crystal; space group; case; functional; remark; result
InLiO; P4/mmm; +4.5% biaxial strain in the (110) plane, other dimensions held; GGA-PBEsol; -; "density of states within about 0.2 eV of the Fermi level 0.178 states/eV per atom; energy relative to the unstrained cell 29.84 meV/atom; mean in-plane stress, positive in tension 7.568 GPa"
A15 Nb3Ga; Pm-3n; -; r²SCAN; doubtful: the average over energy may be far from the value at the Fermi level itself, and can even change the other way; density of states within about 0.2 eV of the Fermi level 1.429 states/eV per atom